[r²SCAN] V3CoNi12 (P4/mmm, no. 123): nearest neighbours (V–Ni) = 2.41 Å, nearest neighbours (Ni–Ni) = 2.47 Å, nearest neighbours (Co–Ni) = 2.49 Å
[r2SCAN+U] LiCrV(PO4)2F2 (P1, no. 1): electrons per atom (filled shells, Cr 3d) = 4.0, band centre from the valence band top (filled shells, Cr 3d) = -2.50 eV, electrons per atom (filled shells, V 3d) = 2.9, band centre from the valence band top (filled shells, V 3d) = -3.87 eV, electrons per atom (filled shells, P 3p) = 1.0, band centre from the valence band top (filled shells, P 3p) = -5.95 eV